- orthorhombic TaRh intermetallic [Pmma]: PBEsol volume per atom 15.4 A^3/atom
- hexagonal Y3Ni2AuAl3 intermetallic [P-62m]: SevenNet-0 (machine-learned potential) volume per atom 19.2 A^3/atom
- triclinic C4H8N3O4As [P1]: r2SCAN+D3(BJ) volume per atom 9.6 A^3/atom
- cubic MgNbRuAl intermetallic [F-43m]: LDA volume per atom 14.9 A^3/atom